DFT results

B3LYP-D4/C-PCM run on the second transition state in the aqueous cleavage of the Si-N bond of Si(NHSiH3)3-NH2 (a cluster model of silicon nitride) by two HF, 3 further explicit waters, etchant at 1 mol/L, its parts already together, associative path; at this point: Si-N breaks finished: Si-N distance (bond to the leaving group) = 2.697 Å, magnitude of the imaginary frequency = 113 cm-1